Computed values

LDA run on KAsSeTe (No. 160) finished: electron effective mass = 0.12 electron masses
HSE06 run on Li2PbGeS3Se (No. 9) finished: formation energy = -0.87 eV per atom
PET-OMat-S (machine-learned potential) run on Ag2NiCuAl6 (Amm2) finished: formation energy = -0.08 eV per atom
r²SCAN+rVV10 run on WMo2Ni (R-3m) finished: volume = 14.6 Å³ per atom
HSE06 run on Ti2FeCu9 (No. 123) (remark: doubtful: it relaxed to a cell whose proportions differ from the given one's by over 8%) finished: density of states within about 0.4 eV of the Fermi level = 0.420 states/eV per atom, spin polarisation near the Fermi level = -2.52 %, largest spin moment on one atom = 3.543 μB
PET-MAD-S 1.6 (machine-learned potential) run on Lu3O4At (P4/mmm) finished: shear modulus (Hill average) = 41.96 GPa, Young's modulus (Hill average) = 104.4 GPa, elastic constant C11 = 200.2 GPa, elastic constant C12 = 67.54 GPa, elastic constant C13 = 11.92 GPa, elastic constant C33 = 93.97 GPa
WC run on MnFe2Al3 (No. 65), pressurized to 6 GPa finished: magnetic moment = 0.51 μB per atom
rVV10 run on Pd3V2S8 (P-3m1) finished: lowest optical phonon at the zone centre (negative if imaginary) = 73.52 cm⁻¹
SOGGA run on IrCo3Ni (No. 44), biaxial ε∥ = +2%, (010) plane finished: magnetic moment = 0.00 μB per atom
HSE06 run on Pt2S2SeTe (P1), P1 order with 58% unlike pairs (remark: doubtful: it includes the strain energy of another functional's geometry) finished: energy relative to the Cm order with 46% unlike pairs = -18.08 meV/atom
r2SCAN run on FeAlSi2 (No. 63), uniaxial ε_[001] = +4.5%, ε⊥ = 0 finished: calculated band gap = 0.00 eV
HSE06+D3(BJ) run on CBr2Se4 (Pna21), at 1 GPa finished: calculated band gap = 2.11 eV
PBEsol run on SrZrO3 (No. 63), pressurized to 7.5 GPa (remark: doubtful) finished: hole mass (harmonic mean over directions) = 1.794 m_e
PBEsol run on ordered Ca0.5Ba0.5TiO3 (No. 99) (remark: without LO-TO splitting) finished: highest zone-center phonon = 807 cm⁻¹
r2SCAN run on wolframite-type GaTaO4 (P2/c), -2% biaxial strain in the (010) plane finished: volume = 10.4 Å³ per atom
PBEsol run on Al4SiO8 (C2/m), -3.6% biaxial strain in the (001) plane, other dimensions held finished: hole mass (harmonic mean over directions) = 3.505 m_e, energy relative to the unstrained cell = 37.45 meV/atom, mean in-plane stress, positive in tension = -17.18 GPa
LDA run on Rb2LiMnH6 (No. 164) finished: elastic constant C44 = 5.72 GPa, largest spin moment on one atom = 1.648 μB, Poisson's ratio (Hill average) = 0.259, longitudinal speed of sound in a polycrystal = 3.485 km/s, transverse speed of sound in a polycrystal = 1.987 km/s, elastic Debye temperature = 276.2 K
PBEsol run on Ni4P2O9 (Pnma) finished: largest spin moment on one atom = 1.550 μB
PET-OMAD-S (machine-learned potential) run on Ag2Cu3Al5 (No. 8), under biaxial strain of -2.4% in the (100) plane, other dimensions fixed finished: energy relative to the unstrained cell = 14.10 meV/atom, mean in-plane stress, positive in tension = -6.670 GPa
PBEsol run on ReNi4 (No. 87) finished: lowest optical phonon at the zone centre (negative if imaginary) = 181.7 cm⁻¹
r2SCAN run on Ag3CuAl4Te8 (No. 81) finished: density = 5.275 g/cm³, mean distance to the nearest neighbour = 2.657 Å, lattice constant a = 6.273 Å, lattice constant c = 12.13 Å, mean distance from the Al site to its 4 nearest neighbours = 2.637 Å
TPSS run on Cd4Hf3SnO12 (No. 2) finished: median energy of the optical transitions = 7.651 eV
r2SCAN run on cubic perovskite NaNbO3, pressurized to 8 GPa (remark: without LO-TO splitting) finished: highest zone-center phonon = 593 cm⁻¹
DD-r²SCANH run on C6H8P2 (P21/c) finished: calculated band gap = 2.84 eV
vdW-DF-cx run on Bi3S4 (R-3m), +1.6% biaxial strain in the (0001) plane, other dimensions held finished: density of states within about 0.2 eV of the Fermi level = 0.331 states/eV per atom
r2SCAN run on Co5Ni3Pt2 (No. 38) finished: density of states within about 0.2 eV of the Fermi level = 0.879 states/eV per atom, spin polarisation near the Fermi level = -68.06 %, largest spin moment on one atom = 2.092 μB
PBEsol run on SrPtGa (No. 198) finished: volume = 24.7 Å³ per atom
PBEsol run on MgLa2MoO6 (R-3) finished: formation energy = -2.94 eV per atom
SevenNet-l3i5 (machine-learned potential) run on MgMnSe2 (No. 115), pressurized to 6 GPa (remark: doubtful: it relaxed to a cell whose proportions differ from the given one's by over 8%) finished: volume = 23.8 Å³ per atom
r2SCAN run on Ta2W3 (No. 166) finished: calculated band gap = 0.00 eV
r2SCAN run on Ga3Al3As2Sb4 (No. 156) finished: lattice constant a = 4.239 Å, lattice constant c = 20.99 Å, density = 4.713 g/cm³, mean distance to the nearest neighbour = 2.566 Å
PBEsol run on PdFe4Co4Ni (No. 99) finished: formation energy = -0.01 eV per atom